At the DFT-r2SCAN level, PdCu$_2$Au (Fm-3m) shows a mean atomic volume of 13.8 Å^3/atom.
At the DFT-r2SCAN level, Zr$_6$ZnGa (Pm-3) shows a mean atomic volume of 20.7 Å^3/atom.
According to DFT-r2SCAN, CaSn3(P2O7)2 (P21/c) has a mean atomic volume of 14.2 Å^3/atom.
According to r²SCAN+rVV10, TlGaHfBr$_6$ (P-31c) has a mean atomic volume of 34.7 Å^3/atom.